When Hf substituting for Zr (6-fold site) in Sc2Zr3C4 (space group C2/m) (1 in 9) is calculated with r²SCAN+SOC, the substitution energy E_sub is -0.13 eV.

We ran PBEsol on a (10-10) slab of Be3ZnCd2Se3Te3 (space group P31m) (6.1 Å thick film) and found that its ionisation energy is 5.66 eV.

We ran r²SCAN+rVV10 on Sr2Pd2Ga (space group Immm) and found that its electronic density of states near the Fermi level (within about 0.2 eV) is 0.460 states/eV per atom.

We ran LDA on a (110) slab of TaWSi4 (space group P4/mmm) (9.1 Å thick film) and found that its electronic density of states near the Fermi level (within about 0.2 eV) is 0.618 states/eV per atom.

When the (010) surface of SrCaZnP2 (space group Cmc21) (8.0 Å film) is calculated with LDA, the ionisation energy is 2.80 eV.

We ran r²SCAN on Cd replacing In (Cd_In) in InSn3 (space group I4/mmm) (substitution level 1/9) and found that its substitution energy E_sub is 0.14 eV.

When Bi substituting for Sn in Au4Sn3 (space group I-43d) (1 in 12) is calculated with PBEsol+D3(BJ), the electronic density of states near the Fermi level (within about 0.4 eV) is 0.369 states/eV per atom.

When a (110) slab of Pd4P (space group I4_1/a) (3.6 Å thick film) is calculated with r²SCAN+rVV10, the vacuum work function is 4.78 eV.

When a neutral W-on-Te antisite in WMo2S5Te (space group P3m1) (36-atom cell, from the pure elements) is calculated with HSE06 (remark: doubtful: it includes the strain energy of another functional's geometry), the energy of formation is 4.70 eV.

When Na replacing Ti (Na_Ti) in dititanium carbide (space group I4_1/amd) (substitution level 1/16) is calculated with rev-vdW-DF2 (remark: doubtful: it includes the strain energy of another functional's geometry), the substitution energy E_sub is 3.95 eV.

We ran HSE06 on a (100) slab of BaAu2GaAl (space group I-4m2) (8.9 Å thick film) and found that its electronic density of states near the Fermi level (within about 0.2 eV) is 0.595 states/eV per atom.

When SrCaAl2O5 (space group Cm) is calculated with HSE06, the theoretical electronic band gap is 4.97 eV.

We ran HISS on a (11-20) slab of RbCrSe2 (space group R-3m) (7.6 Å thick film) and found that its magnetic moment per atom is 0.75 μ_B/atom.

We ran LDA on a (100) slab of CaRhSi (space group P4/nmm) (10.2 Å thick film) (remark: doubtful: it includes the strain energy of another functional's geometry) and found that its E_surf is 1.40 J/m2.

We ran MS0 on Sn replacing Ge (Sn_Ge) in Ag2HgGeSSe3 (space group Cm) (substitution level 1/4) and found that its theoretical energy gap between occupied and unoccupied states is 0.086 eV.

We ran PBEsol on Pt replacing In (Pt_In) in delafossite copper indium oxide (space group R-3m) (substitution level 1/7) and found that its theoretical largest energy gap near the Fermi level is 0.338 eV and its theoretical energy gap between occupied and unoccupied states is 0.000 eV.

We ran PBEsol+DMFT on a neutral vacant Cd site (Va_Cd) in Cd4FeOSe4 (space group I-4) (simulation box of 30 atoms) and found that its largest lasting magnetic moment of any d shell in the paramagnetic regime is 3.452 μ_B and its highest instantaneous on-site magnetic moment of the d electrons is 3.523 μ_B.

We ran HSE06 on a (110) slab of potassium tetrafluoropalladate(II) (space group C2/m) (15.0 Å thick film) and found that its conduction band minimum below the vacuum level is 1.78 eV.

When a neutral vacant Mo site (Va_Mo) in W3MoC4 (space group P-6m2) (simulation box of 32 atoms) is calculated with optPBE-vdW, the electronic density of states near the Fermi level (within about 0.4 eV) is 0.244 states/eV per atom.

When Hf4TiC5 (space group I4/m) is calculated with HSE06, the electronic density of states near the Fermi level (within about 0.4 eV) is 0.096 states/eV per atom.

When a (110)-cut slab of MgRu2Al3 (ca. 9 Å thick, in the ordered crystal's own setting) is calculated with LDA, the theoretical electronic band gap is 0.00 eV.

When Ni2AgIn (space group P-3m1) is calculated with PBEsol, the elastic tensor component C33 is 207.2 GPa, the elastic tensor component C44 is 36.85 GPa, the polycrystalline Poisson's ratio ν (Hill average) is 0.334, the isotropic aggregate V_P is 4.596 km s⁻¹, the transverse acoustic velocity v_T in polycrystalline form is 2.293 km s⁻¹ and the Debye temperature from elastic constants is 303.5 K.

When Zn replacing vanadium (Zn_V) in CsCl-type VRu (substitution level 1/16) is calculated with WC (remark: doubtful: it includes the strain energy of another functional's geometry), the substitution energy E_sub is -0.94 eV.

When a neutral vacant Si site (Va_Si) (next to 1 Ni, 3 Si and 3 Ti) in TiNi2Si6 (space group P-3m1) (simulation box of 36 atoms) is calculated with vdW-DF-cx, the electronic density of states near the Fermi level (within about 0.4 eV) is 0.341 states/eV per atom.